According to vdW-DF2, ZnBa2O3 [C2/c] has a theoretical band gap of 3.01 eV.
According to r2SCAN, the AgRh2Si (110) surface [P4/mmm] (d_slab = 6.1 Å) has a theoretical band gap of 0.00 eV.